gaseous MoEtCl4, name: tetrachloro(ethyl)molybdenum; ωB97M-V//ωB97X-D3(BJ); Mo 4d share of the extra electron's orbital in the relaxed anion: 68 %; Cl 3p share of the extra electron's orbital in the relaxed anion: 28 %; root-mean-square radius of the extra electron's orbital in the relaxed anion: 1.6 Å